Relaxed structures from a DFT study of Sr on Hf's site next to W on Hf's site in HfO2 (P21/c)

They can include metastable forms and reference structures, such as a clean host or a free molecule. Learned potentials proposed many of the starting structures, and made any amorphous part.

A periodic cell (Hf46O96SrW), relaxed in HSE06:
144
Lattice="-4.2463 10.3485 -5.2284 4.2463 10.3485 5.2284 11.134 -5.1742 -5.2284" pbc="T T T"
Hf 7.792 7.572 -8.918
O 6.113 6.523 -8.08
O 6.543 3.761 -7.896
O 6.674 9.136 -7.734
O 8.536 7.108 -7.073
O 8.506 1.748 -7.026
O 3.398 6.894 -7.037
Hf 5.072 2.789 -6.771
Hf 5.15 7.945 -6.751
Hf -0.015 7.977 -6.749
Sr 7.381 5.287 -6.376
Hf 7.33 0.195 -6.324
Hf 2.213 5.39 -6.325
Hf 2.226 10.556 -6.307
Hf 7.352 10.567 -6.312
O 9.108 9.559 -6.062
O 9.057 -0.87 -6.023
O 3.921 4.316 -6.038
O -1.196 9.461 -6.004
O 3.935 9.463 -6.022
O 9.373 4.299 -5.822
O 10.903 -3.844 -5.386
O 5.752 1.265 -5.354
O 10.923 1.364 -5.337
O 0.638 6.51 -5.349
O 10.87 6.474 -5.309
O 0.647 11.679 -5.343
O 5.756 11.683 -5.341
O 10.899 11.689 -5.329
O 5.721 6.589 -5.191
O 6.113 3.709 -5.057
O 1.122 9.024 -5.095
O 6.279 9.052 -5.115
O 8.094 0.918 -4.451
O 2.931 6.034 -4.421
O -2.175 11.225 -4.42
O 2.966 11.229 -4.441
O 8.077 11.218 -4.414
O 8.352 5.982 -4.192
Hf 4.67 10.122 -4.154
Hf 9.79 -0.207 -4.129
W 9.79 4.897 -4.094
Hf 4.674 4.963 -4.142
Hf -0.464 10.14 -4.129
Hf 9.796 10.12 -4.15
Hf 9.786 15.313 -4.148
Hf 6.828 2.327 -3.72
Hf 12.07 2.364 -3.683
Hf 1.786 7.543 -3.706
Hf 12.037 7.542 -3.719
Hf 6.857 7.568 -3.671
Hf 1.772 12.722 -3.702
Hf 6.881 12.716 -3.699
Hf 11.991 12.726 -3.71
O 8.674 3.523 -3.472
O -1.587 13.837 -3.474
O 8.582 -1.659 -3.395
O 3.486 3.462 -3.401
O 3.493 8.633 -3.404
O 8.621 8.6 -3.444
O 3.496 13.8 -3.429
O 8.502 13.861 -3.408
O -1.685 8.689 -3.347
O 10.489 6.316 -2.809
O 5.322 1.248 -2.737
O 10.451 1.289 -2.727
O 0.204 6.423 -2.732
O 5.316 6.407 -2.67
O 10.46 11.533 -2.722
O 0.205 11.603 -2.72
O 5.311 11.576 -2.723
O 5.333 16.78 -2.745
O 5.794 -1.252 -2.489
O 0.683 3.917 -2.497
O 5.824 3.907 -2.49
O 10.846 3.949 -2.53
O 10.924 9.032 -2.494
O 0.673 9.077 -2.464
O 5.821 9.057 -2.518
O 0.716 14.288 -2.514
O 5.783 14.263 -2.502
O 2.528 1.709 -1.815
O 7.65 1.721 -1.841
O 12.754 1.76 -1.791
O 2.506 6.893 -1.807
O 7.624 6.895 -1.803
O 12.753 6.894 -1.822
O 7.622 12.04 -1.819
O 2.513 12.056 -1.822
O 2.522 17.23 -1.816
Hf -0.861 7.907 -1.556
Hf -0.893 13.169 -1.555
Hf -0.892 2.804 -1.528
Hf 4.232 2.81 -1.523
Hf 9.361 2.775 -1.491
Hf 4.223 7.964 -1.515
Hf 9.334 7.978 -1.528
Hf 4.228 13.145 -1.531
Hf 1.333 0.221 -1.089
Hf 1.348 5.374 -1.079
Hf 6.451 5.381 -1.076
Hf 11.596 5.396 -1.079
Hf 1.33 10.568 -1.066
Hf 6.445 10.555 -1.087
Hf 1.337 15.74 -1.077
O 3.071 4.323 -0.815
O 8.175 4.292 -0.821
O 13.288 4.299 -0.803
O 3.048 9.469 -0.793
O 8.168 9.452 -0.806
O 3.05 14.641 -0.801
O 10.001 6.501 -0.157
O 4.891 6.517 -0.092
O 4.896 11.678 -0.122
O 5.373 3.845 0.11
O 10.481 3.834 0.095
O 0.232 3.869 0.113
O 5.369 9.018 0.102
O 10.486 9.007 0.116
O 0.251 14.189 0.117
O 5.365 14.186 0.11
O 0.249 19.376 0.069
O 0.349 9.112 0.297
O 7.203 6.042 0.805
O 2.093 6.057 0.803
O 12.303 6.064 0.781
O 7.203 11.217 0.789
O 2.122 11.269 0.778
O 2.092 16.404 0.803
Hf 3.823 4.975 1.091
Hf 8.917 4.96 1.079
Hf 3.807 10.142 1.082
Hf 8.912 10.118 1.083
Hf 3.794 15.299 1.076
Hf 6.02 7.549 1.534
Hf 11.155 7.557 1.536
Hf 6.028 12.723 1.526
O 2.636 8.649 1.835
O 7.734 8.63 1.817
O 2.609 13.819 1.818
O 4.446 6.445 2.519
O 4.455 11.612 2.487
O 4.949 9.103 2.714
Hf 3.375 7.989 3.706

A periodic cell (Hf46O96SrW, charge -1, net moment 1 μB), relaxed in HSE06:
144
Lattice="-4.2463 10.3485 -5.2284 4.2463 10.3485 5.2284 11.134 -5.1742 -5.2284" pbc="T T T"
Hf 7.791 7.567 -8.918
O 6.111 6.524 -8.084
O 6.541 3.768 -7.894
O 6.675 9.136 -7.739
O 8.537 7.105 -7.077
O 8.507 1.766 -7.009
O 3.388 6.896 -7.036
Hf 5.071 2.789 -6.77
Hf 5.147 7.945 -6.75
Hf -0.014 7.979 -6.752
Sr 7.364 5.296 -6.353
Hf 7.335 0.208 -6.323
Hf 2.207 5.39 -6.322
Hf 2.229 10.558 -6.306
Hf 7.348 10.57 -6.314
O 9.105 9.556 -6.056
O 9.059 -0.872 -6.028
O 3.909 4.312 -6.04
O -1.197 9.464 -6.007
O 3.939 9.465 -6.026
O 9.384 4.342 -5.866
O 10.903 -3.846 -5.389
O 5.757 1.268 -5.358
O 10.91 1.332 -5.34
O 0.63 6.511 -5.347
O 10.881 6.48 -5.301
O 0.647 11.678 -5.34
O 5.757 11.683 -5.349
O 10.902 11.697 -5.331
O 5.67 6.592 -5.207
O 6.093 3.705 -5.055
O 1.121 9.02 -5.108
O 6.289 9.042 -5.12
O 8.089 0.901 -4.439
O 2.918 6.022 -4.416
O -2.174 11.224 -4.421
O 2.962 11.215 -4.429
O 8.083 11.237 -4.425
O 8.245 6.02 -4.173
Hf 4.685 10.113 -4.153
Hf 9.78 15.314 -4.152
Hf 9.793 -0.212 -4.132
W 9.803 4.923 -4.127
Hf 4.671 4.967 -4.142
Hf -0.461 10.137 -4.131
Hf 9.797 10.128 -4.144
Hf 6.862 2.352 -3.71
Hf 12.056 2.368 -3.699
Hf 1.783 7.543 -3.707
Hf 6.902 7.52 -3.687
Hf 12.017 7.532 -3.707
Hf 1.774 12.716 -3.698
Hf 6.876 12.719 -3.709
Hf 11.999 12.736 -3.7
O -1.588 13.839 -3.472
O 8.581 -1.667 -3.401
O 3.479 3.464 -3.399
O 8.651 3.503 -3.441
O 3.497 8.623 -3.417
O -1.671 8.682 -3.352
O 8.61 8.653 -3.413
O 3.495 13.794 -3.43
O 8.498 13.866 -3.411
O 10.44 6.391 -2.752
O 5.329 1.256 -2.733
O 10.454 1.286 -2.732
O 0.207 6.423 -2.73
O 5.32 6.407 -2.674
O 10.461 11.546 -2.722
O 0.202 11.602 -2.717
O 5.309 11.586 -2.73
O 5.324 16.782 -2.736
O 10.873 3.965 -2.553
O 5.796 -1.248 -2.493
O 0.68 3.916 -2.499
O 5.813 3.912 -2.482
O 0.687 9.082 -2.496
O 5.812 9.073 -2.514
O 10.938 9.055 -2.494
O 0.714 14.288 -2.51
O 5.779 14.268 -2.506
O 2.525 1.71 -1.814
O 7.647 1.725 -1.819
O 12.757 1.756 -1.798
O 2.508 6.897 -1.807
O 7.603 6.933 -1.757
O 12.761 6.886 -1.823
O 7.619 12.043 -1.826
O 2.508 12.062 -1.813
O 2.515 17.239 -1.806
Hf -0.895 13.169 -1.551
Hf -0.893 2.802 -1.531
Hf 4.236 2.809 -1.525
Hf 9.358 2.797 -1.522
Hf -0.841 7.932 -1.53
Hf 4.237 7.969 -1.527
Hf 9.344 7.977 -1.53
Hf 4.226 13.143 -1.532
Hf 1.331 0.22 -1.09
Hf 1.348 5.375 -1.083
Hf 6.453 5.389 -1.078
Hf 11.576 5.403 -1.089
Hf 1.327 10.554 -1.064
Hf 6.45 10.55 -1.093
Hf 1.333 15.742 -1.074
O 3.072 4.321 -0.816
O 8.174 4.306 -0.813
O 13.284 4.303 -0.809
O 3.069 9.485 -0.81
O 8.173 9.472 -0.797
O 3.051 14.649 -0.804
O 4.889 6.519 -0.094
O 9.994 6.503 -0.13
O 4.897 11.678 -0.124
O 5.372 3.842 0.114
O 10.48 3.839 0.084
O 0.236 3.858 0.109
O 5.374 9.016 0.107
O 10.49 9.006 0.113
O 0.248 14.189 0.121
O 5.359 14.184 0.109
O 0.248 19.379 0.072
O 0.379 9.027 0.182
O 7.191 6.032 0.824
O 2.09 6.055 0.799
O 12.301 6.066 0.777
O 2.107 11.247 0.789
O 7.204 11.222 0.794
O 2.085 16.398 0.814
Hf 3.822 4.975 1.089
Hf 8.914 4.961 1.081
Hf 3.804 10.14 1.077
Hf 8.919 10.129 1.079
Hf 3.789 15.299 1.081
Hf 6.021 7.551 1.535
Hf 11.151 7.556 1.535
Hf 6.028 12.722 1.525
O 2.638 8.641 1.822
O 7.736 8.633 1.816
O 2.608 13.809 1.812
O 4.445 6.444 2.517
O 4.456 11.61 2.483
O 4.944 9.103 2.715
Hf 3.365 7.991 3.703

A periodic cell (Hf46O96SrW, charge -2, net moment 2 μB), relaxed in HSE06:
144
Lattice="-4.2463 10.3485 -5.2284 4.2463 10.3485 5.2284 11.134 -5.1742 -5.2284" pbc="T T T"
Hf 7.793 7.563 -8.92
O 6.114 6.522 -8.087
O 6.544 3.762 -7.893
O 6.678 9.13 -7.74
O 8.521 1.702 -7.055
O 8.551 7.09 -7.093
O 3.387 6.89 -7.034
Hf 5.073 2.785 -6.768
Hf -0.012 7.978 -6.754
Hf 5.148 7.943 -6.748
Hf 7.337 0.203 -6.327
Sr 7.369 5.295 -6.342
Hf 2.207 5.388 -6.319
Hf 2.227 10.555 -6.306
Hf 7.342 10.576 -6.32
O 9.098 9.546 -6.051
O 9.057 -0.893 -6.018
O 3.901 4.305 -6.039
O -1.195 9.464 -6.011
O 3.937 9.457 -6.023
O 9.283 4.188 -5.842
O 10.91 -3.848 -5.389
O 5.758 1.261 -5.371
O 5.757 11.682 -5.354
O 10.904 1.324 -5.34
O 0.628 6.509 -5.348
O 10.886 6.494 -5.308
O 0.646 11.675 -5.338
O 10.904 11.697 -5.337
O 5.648 6.588 -5.214
O 6.081 3.699 -5.052
O 1.118 9.013 -5.11
O 6.292 9.038 -5.126
O 8.082 0.878 -4.442
O 2.914 6.017 -4.414
O -2.169 11.223 -4.426
O 2.957 11.205 -4.42
O 8.085 11.246 -4.434
O 8.227 6.063 -4.204
Hf 4.692 10.111 -4.156
Hf 9.783 15.308 -4.152
Hf 9.793 -0.216 -4.134
Hf 4.674 4.964 -4.142
W 9.852 4.951 -4.135
Hf -0.461 10.129 -4.131
Hf 9.794 10.126 -4.143
Hf 6.905 2.37 -3.701
Hf 12.039 2.382 -3.707
Hf 1.78 7.539 -3.704
Hf 6.924 7.498 -3.698
Hf 12.014 7.528 -3.695
Hf 1.774 12.712 -3.698
Hf 6.873 12.721 -3.718
Hf 11.998 12.725 -3.703
O -1.591 13.845 -3.472
O 8.581 -1.672 -3.396
O 3.475 3.464 -3.398
O 8.608 3.465 -3.395
O 3.498 8.619 -3.422
O -1.674 8.674 -3.366
O 8.609 8.67 -3.395
O 3.492 13.791 -3.427
O 8.495 13.87 -3.41
O 5.33 1.256 -2.729
O 10.456 1.279 -2.736
O 0.224 6.404 -2.738
O 5.323 6.409 -2.677
O 10.464 6.445 -2.682
O 0.202 11.599 -2.719
O 5.308 11.593 -2.736
O 10.446 11.551 -2.73
O 5.321 16.781 -2.726
O 5.799 -1.251 -2.494
O 0.685 3.907 -2.498
O 5.802 3.916 -2.475
O 10.923 3.953 -2.541
O 0.682 9.082 -2.508
O 5.806 9.086 -2.511
O 10.946 9.067 -2.494
O 0.711 14.285 -2.509
O 5.777 14.269 -2.505
O 2.526 1.708 -1.814
O 7.644 1.707 -1.798
O 12.768 1.743 -1.811
O 2.513 6.9 -1.807
O 12.794 6.866 -1.827
O 7.617 12.044 -1.831
O 2.509 12.065 -1.814
O 2.515 17.241 -1.809
O 7.602 6.938 -1.744
Hf -0.887 2.8 -1.53
Hf 4.241 2.805 -1.528
Hf 9.345 2.823 -1.55
Hf -0.861 7.942 -1.519
Hf 4.244 7.973 -1.534
Hf 9.353 7.969 -1.523
Hf 4.226 13.139 -1.534
Hf -0.894 13.171 -1.548
Hf 1.333 0.217 -1.092
Hf 1.347 5.381 -1.085
Hf 6.454 5.391 -1.079
Hf 11.571 5.406 -1.09
Hf 1.325 10.549 -1.068
Hf 6.456 10.549 -1.096
Hf 1.334 15.741 -1.078
O 3.071 4.321 -0.818
O 8.164 4.307 -0.791
O 13.288 4.297 -0.806
O 3.081 9.495 -0.821
O 8.174 9.478 -0.792
O 3.053 14.648 -0.809
O 4.891 6.521 -0.098
O 9.989 6.499 -0.102
O 4.9 11.678 -0.126
O 5.369 3.84 0.117
O 10.476 3.846 0.087
O 0.241 3.857 0.109
O 0.409 9.02 0.141
O 5.377 9.017 0.108
O 10.488 8.995 0.114
O 0.249 14.194 0.125
O 5.356 14.183 0.111
O 0.25 19.379 0.07
O 7.186 6.03 0.832
O 2.09 6.062 0.793
O 12.309 6.07 0.777
O 2.11 11.249 0.784
O 7.207 11.224 0.795
O 2.091 16.398 0.795
Hf 3.816 4.978 1.084
Hf 8.913 4.961 1.087
Hf 3.802 10.139 1.073
Hf 8.929 10.138 1.078
Hf 3.79 15.298 1.082
Hf 6.023 7.553 1.533
Hf 11.15 7.551 1.539
Hf 6.029 12.721 1.525
O 2.642 8.64 1.815
O 7.739 8.636 1.815
O 2.607 13.814 1.816
O 4.449 6.442 2.512
O 4.461 11.604 2.48
O 4.946 9.1 2.714
Hf 3.361 7.99 3.697

A periodic cell (Hf46O96SrW), relaxed in DD-r2SCAN (22% exact exchange):
144
Lattice="-4.2408 10.328 -5.2028 4.2408 10.328 5.2028 11.0645 -5.164 -5.2028" pbc="T T T"
Hf 7.724 7.561 -8.874
O 6.051 6.51 -8.036
O 6.489 3.758 -7.861
O 6.622 9.124 -7.704
O 8.428 1.773 -6.966
O 3.343 6.902 -6.984
O 8.447 7.131 -7.007
Hf 5.029 2.78 -6.737
Hf 5.103 7.928 -6.718
Hf -0.034 7.958 -6.716
Hf 7.274 0.196 -6.293
Sr 7.324 5.277 -6.35
Hf 2.181 5.377 -6.293
Hf 2.193 10.533 -6.276
Hf 7.295 10.544 -6.282
O 9.064 9.571 -6.055
O 9.01 -0.844 -6.014
O 3.897 4.328 -6.027
O -1.196 9.463 -5.99
O 3.909 9.465 -6.009
O 9.324 4.323 -5.811
O 10.826 -3.834 -5.353
O 5.7 1.266 -5.323
O 10.846 1.357 -5.304
O 0.611 6.5 -5.316
O 10.789 6.458 -5.269
O 0.618 11.659 -5.309
O 5.703 11.663 -5.31
O 10.823 11.67 -5.297
O 5.668 6.578 -5.166
O 1.106 9.003 -5.075
O 6.237 9.032 -5.095
O 6.071 3.7 -5.035
O 8.026 0.897 -4.411
O 2.888 6.001 -4.379
O -2.197 11.18 -4.372
O 2.921 11.187 -4.399
O 8.007 11.173 -4.373
O 8.275 5.952 -4.151
Hf 9.732 -0.203 -4.11
W 9.73 4.896 -4.076
Hf 4.638 4.957 -4.122
Hf -0.473 10.123 -4.107
Hf 4.634 10.105 -4.132
Hf 9.737 10.107 -4.13
Hf 9.725 15.286 -4.128
Hf 6.783 2.328 -3.701
Hf 11.997 2.36 -3.664
Hf 1.763 7.532 -3.686
Hf 11.965 7.533 -3.698
Hf 6.813 7.556 -3.658
Hf 1.749 12.701 -3.682
Hf 6.83 12.694 -3.682
Hf 11.923 12.706 -3.689
O 8.633 3.497 -3.476
O -1.571 13.777 -3.478
O 8.54 -1.673 -3.397
O 3.471 3.435 -3.401
O 3.479 8.596 -3.405
O 8.584 8.562 -3.449
O 3.481 13.753 -3.43
O 8.462 13.811 -3.414
O -1.672 8.654 -3.343
O 10.415 6.309 -2.786
O 5.281 1.246 -2.717
O 10.383 1.287 -2.709
O 0.187 6.41 -2.711
O 5.276 6.394 -2.655
O 10.392 11.513 -2.703
O 0.185 11.578 -2.696
O 5.266 11.552 -2.704
O 5.289 16.745 -2.724
O 5.762 -1.245 -2.483
O 0.677 3.912 -2.49
O 5.793 3.903 -2.481
O 10.792 3.949 -2.529
O 5.789 9.045 -2.51
O 10.868 9.023 -2.488
O 0.67 9.063 -2.459
O 5.752 14.238 -2.496
O 0.708 14.263 -2.504
O 2.493 1.728 -1.785
O 7.593 1.738 -1.814
O 12.666 1.784 -1.76
O 2.472 6.901 -1.776
O 7.566 6.904 -1.777
O 12.667 6.904 -1.793
O 7.561 12.04 -1.792
O 2.477 12.055 -1.791
O 2.487 17.218 -1.787
Hf -0.892 2.795 -1.519
Hf 4.207 2.802 -1.514
Hf 9.31 2.769 -1.486
Hf -0.859 7.895 -1.537
Hf 4.199 7.946 -1.507
Hf 9.286 7.96 -1.522
Hf -0.895 13.139 -1.542
Hf 4.203 13.117 -1.522
Hf 1.32 0.218 -1.082
Hf 1.335 5.36 -1.074
Hf 6.414 5.37 -1.072
Hf 11.531 5.384 -1.072
Hf 1.319 10.543 -1.061
Hf 6.408 10.532 -1.083
Hf 1.324 15.707 -1.071
O 3.068 4.336 -0.828
O 8.146 4.307 -0.836
O 13.236 4.316 -0.82
O 3.046 9.474 -0.809
O 8.138 9.455 -0.821
O 3.046 14.635 -0.814
O 4.858 6.506 -0.086
O 9.943 6.492 -0.149
O 4.863 11.658 -0.115
O 5.352 3.835 0.106
O 10.435 3.826 0.087
O 0.236 3.855 0.108
O 5.347 8.997 0.098
O 10.44 8.99 0.109
O 0.254 14.155 0.111
O 5.344 14.156 0.105
O 0.252 19.335 0.066
O 0.35 9.074 0.274
O 2.066 6.017 0.823
O 7.154 6.011 0.819
O 12.229 6.032 0.795
O 2.093 11.221 0.797
O 7.154 11.175 0.805
O 2.067 16.35 0.822
Hf 3.807 4.966 1.088
Hf 8.876 4.954 1.074
Hf 3.791 10.125 1.078
Hf 8.871 10.103 1.078
Hf 3.78 15.274 1.073
Hf 5.992 7.537 1.526
Hf 11.1 7.547 1.527
Hf 6 12.701 1.519
O 2.642 8.607 1.805
O 7.714 8.593 1.79
O 2.616 13.77 1.79
O 4.423 6.43 2.512
O 4.432 11.588 2.481
O 4.935 9.088 2.697
Hf 3.368 7.97 3.689

A periodic cell (Hf46O96SrW, charge -1, net moment 1 μB), relaxed in DD-r2SCAN (22% exact exchange):
144
Lattice="-4.2408 10.328 -5.2028 4.2408 10.328 5.2028 11.0645 -5.164 -5.2028" pbc="T T T"
Hf 7.724 7.556 -8.873
O 6.051 6.509 -8.039
O 6.488 3.763 -7.859
O 6.623 9.122 -7.708
O 3.335 6.903 -6.983
O 8.451 7.125 -7.013
O 8.429 1.79 -6.949
Hf 5.028 2.78 -6.735
Hf 5.102 7.927 -6.717
Hf -0.033 7.96 -6.718
Hf 7.279 0.206 -6.292
Sr 7.311 5.283 -6.325
Hf 2.176 5.376 -6.291
Hf 2.196 10.533 -6.275
Hf 7.292 10.546 -6.284
O 9.012 -0.847 -6.019
O 3.886 4.324 -6.029
O -1.195 9.466 -5.994
O 3.914 9.466 -6.013
O 9.063 9.566 -6.049
O 9.346 4.367 -5.855
O 10.827 -3.837 -5.356
O 5.705 1.267 -5.326
O 10.834 1.328 -5.307
O 0.604 6.5 -5.314
O 10.807 6.475 -5.269
O 0.62 11.657 -5.307
O 5.705 11.661 -5.318
O 10.827 11.677 -5.298
O 5.621 6.58 -5.18
O 1.106 8.999 -5.088
O 6.247 9.022 -5.1
O 6.052 3.695 -5.034
O 8.02 0.877 -4.398
O 2.876 5.99 -4.375
O -2.195 11.178 -4.374
O 2.918 11.173 -4.388
O 8.013 11.191 -4.383
Hf 9.734 -0.208 -4.112
W 9.743 4.918 -4.108
Hf 4.637 4.959 -4.121
O 8.169 5.983 -4.13
Hf -0.469 10.12 -4.109
Hf 4.649 10.097 -4.132
Hf 9.738 10.113 -4.124
Hf 9.721 15.287 -4.131
Hf 6.816 2.351 -3.691
Hf 11.985 2.364 -3.678
Hf 1.762 7.531 -3.688
Hf 6.854 7.51 -3.671
Hf 11.947 7.523 -3.688
Hf 1.751 12.695 -3.679
Hf 6.827 12.696 -3.692
Hf 11.929 12.715 -3.68
O -1.57 13.778 -3.478
O 8.541 -1.683 -3.403
O 3.464 3.436 -3.399
O 8.607 3.474 -3.443
O 3.483 8.586 -3.417
O 8.573 8.612 -3.419
O 3.481 13.747 -3.43
O 8.459 13.815 -3.416
O -1.659 8.646 -3.349
O 5.287 1.252 -2.713
O 10.387 1.281 -2.713
O 0.19 6.41 -2.71
O 5.279 6.394 -2.658
O 10.375 6.375 -2.735
O 10.394 11.524 -2.703
O 0.184 11.576 -2.695
O 5.266 11.561 -2.711
O 5.281 16.746 -2.717
O 5.765 -1.243 -2.486
O 0.675 3.911 -2.491
O 5.781 3.907 -2.474
O 10.818 3.96 -2.546
O 10.881 9.042 -2.488
O 0.683 9.067 -2.49
O 5.781 9.058 -2.506
O 5.749 14.242 -2.499
O 0.708 14.262 -2.5
O 2.491 1.728 -1.783
O 7.589 1.74 -1.791
O 12.671 1.778 -1.767
O 2.474 6.905 -1.776
O 12.676 6.896 -1.794
O 7.558 12.041 -1.797
O 2.475 12.06 -1.784
O 2.482 17.226 -1.779
O 7.545 6.941 -1.731
Hf -0.892 2.793 -1.523
Hf 4.211 2.8 -1.516
Hf 9.308 2.789 -1.516
Hf -0.838 7.915 -1.517
Hf 4.212 7.95 -1.517
Hf 9.294 7.958 -1.523
Hf -0.895 13.139 -1.538
Hf 4.202 13.114 -1.523
Hf 1.319 0.217 -1.082
Hf 1.336 5.361 -1.077
Hf 6.417 5.375 -1.074
Hf 11.514 5.389 -1.084
Hf 1.315 10.53 -1.059
Hf 6.412 10.526 -1.088
Hf 1.32 15.708 -1.068
O 3.069 4.335 -0.829
O 8.145 4.318 -0.827
O 13.233 4.318 -0.826
O 3.066 9.489 -0.825
O 8.144 9.474 -0.813
O 3.048 14.642 -0.817
O 4.858 6.507 -0.088
O 9.938 6.493 -0.125
O 4.865 11.657 -0.117
O 0.24 3.846 0.105
O 5.352 3.832 0.11
O 10.433 3.83 0.079
O 5.353 8.995 0.102
O 10.444 8.987 0.106
O 0.252 14.16 0.116
O 5.339 14.154 0.104
O 0.252 19.338 0.068
O 0.388 8.995 0.171
O 2.064 6.016 0.819
O 7.143 5.999 0.837
O 12.227 6.033 0.792
O 2.082 11.201 0.806
O 7.155 11.178 0.81
O 2.062 16.345 0.831
Hf 3.807 4.966 1.086
Hf 8.874 4.955 1.076
Hf 3.789 10.122 1.074
Hf 8.879 10.113 1.075
Hf 3.776 15.273 1.077
Hf 5.993 7.538 1.527
Hf 11.097 7.544 1.527
Hf 5.999 12.7 1.518
O 2.646 8.599 1.794
O 7.717 8.594 1.789
O 2.616 13.76 1.784
O 4.424 6.428 2.511
O 4.433 11.585 2.478
O 4.933 9.088 2.698
Hf 3.36 7.972 3.687

A periodic cell (Hf46O96SrW, charge -2, net moment 2 μB), relaxed in DD-r2SCAN (22% exact exchange):
144
Lattice="-4.2408 10.328 -5.2028 4.2408 10.328 5.2028 11.0645 -5.164 -5.2028" pbc="T T T"
Hf 7.726 7.553 -8.875
O 6.052 6.509 -8.041
O 6.492 3.758 -7.856
O 6.625 9.117 -7.708
O 8.444 1.72 -7
O 3.333 6.899 -6.981
O 8.464 7.112 -7.031
Hf 5.03 2.777 -6.732
Hf 5.102 7.926 -6.714
Hf -0.032 7.96 -6.719
Hf 7.279 0.201 -6.294
Sr 7.312 5.287 -6.313
Hf 2.175 5.376 -6.286
Hf 2.193 10.532 -6.274
Hf 7.285 10.553 -6.288
O 9.008 -0.869 -6.005
O 3.879 4.319 -6.027
O -1.193 9.469 -5.999
O 3.911 9.459 -6.008
O 9.054 9.555 -6.042
O 9.235 4.204 -5.832
O 10.834 -3.838 -5.355
O 5.707 1.262 -5.337
O 10.829 1.323 -5.307
O 0.602 6.5 -5.315
O 10.812 6.488 -5.277
O 0.619 11.655 -5.304
O 5.705 11.661 -5.321
O 10.828 11.678 -5.304
O 5.595 6.58 -5.185
O 1.102 8.993 -5.089
O 6.25 9.019 -5.104
O 6.04 3.691 -5.029
O 8.015 0.859 -4.401
O 2.871 5.985 -4.372
O -2.191 11.178 -4.378
O 2.913 11.163 -4.378
O 8.015 11.203 -4.392
O 8.153 6.034 -4.163
Hf 9.733 -0.21 -4.112
W 9.791 4.943 -4.113
Hf 4.639 4.958 -4.119
Hf -0.47 10.114 -4.108
Hf 4.655 10.095 -4.133
Hf 9.734 10.112 -4.121
Hf 9.723 15.282 -4.13
Hf 6.855 2.369 -3.681
Hf 11.969 2.379 -3.685
Hf 1.758 7.528 -3.685
Hf 6.874 7.489 -3.679
Hf 11.943 7.52 -3.676
Hf 1.751 12.691 -3.679
Hf 6.823 12.699 -3.699
Hf 11.928 12.703 -3.684
O -1.574 13.786 -3.478
O 8.539 -1.685 -3.396
O 3.46 3.437 -3.397
O 8.566 3.439 -3.394
O -1.66 8.635 -3.367
O 3.483 8.583 -3.42
O 8.57 8.634 -3.396
O 3.478 13.744 -3.427
O 8.456 13.821 -3.412
O 5.286 1.252 -2.708
O 10.39 1.276 -2.715
O 0.208 6.39 -2.718
O 5.282 6.396 -2.659
O 10.399 6.432 -2.665
O 10.378 11.53 -2.71
O 0.184 11.575 -2.698
O 5.265 11.568 -2.715
O 5.278 16.747 -2.706
O 5.766 -1.245 -2.485
O 0.68 3.903 -2.489
O 5.771 3.911 -2.466
O 10.867 3.946 -2.529
O 0.678 9.067 -2.499
O 5.775 9.072 -2.502
O 10.889 9.055 -2.486
O 5.747 14.243 -2.495
O 0.705 14.26 -2.499
O 2.491 1.728 -1.782
O 7.585 1.724 -1.769
O 12.683 1.764 -1.779
O 2.479 6.909 -1.776
O 12.71 6.876 -1.798
O 7.556 12.044 -1.801
O 2.475 12.064 -1.784
O 2.481 17.23 -1.78
O 7.544 6.947 -1.715
Hf -0.886 2.793 -1.52
Hf 4.215 2.798 -1.517
Hf 9.295 2.815 -1.539
Hf -0.86 7.924 -1.509
Hf 4.218 7.956 -1.523
Hf 9.302 7.951 -1.515
Hf -0.893 13.142 -1.536
Hf 4.201 13.111 -1.524
Hf 1.32 0.215 -1.084
Hf 1.334 5.367 -1.078
Hf 6.417 5.379 -1.074
Hf 11.508 5.393 -1.083
Hf 1.313 10.527 -1.062
Hf 6.418 10.526 -1.089
Hf 1.321 15.708 -1.072
O 3.069 4.337 -0.832
O 8.134 4.32 -0.803
O 13.235 4.312 -0.819
O 3.076 9.498 -0.833
O 8.144 9.482 -0.806
O 3.049 14.641 -0.823
O 4.859 6.51 -0.091
O 9.932 6.489 -0.096
O 4.868 11.658 -0.118
O 0.246 3.847 0.105
O 5.348 3.831 0.113
O 10.429 3.837 0.085
O 0.413 8.997 0.138
O 5.355 8.997 0.105
O 10.442 8.977 0.11
O 0.253 14.167 0.121
O 5.336 14.153 0.107
O 0.254 19.338 0.067
O 2.065 6.025 0.812
O 7.136 5.998 0.848
O 12.235 6.039 0.792
O 2.086 11.207 0.801
O 7.156 11.181 0.814
O 2.067 16.346 0.811
Hf 3.801 4.97 1.082
Hf 8.872 4.955 1.084
Hf 3.787 10.123 1.071
Hf 8.887 10.121 1.075
Hf 3.777 15.272 1.079
Hf 5.994 7.541 1.526
Hf 11.096 7.541 1.532
Hf 6 12.7 1.52
O 2.648 8.601 1.789
O 7.719 8.597 1.788
O 2.614 13.768 1.791
O 4.427 6.427 2.507
O 4.438 11.581 2.476
O 4.934 9.086 2.698
Hf 3.355 7.972 3.682
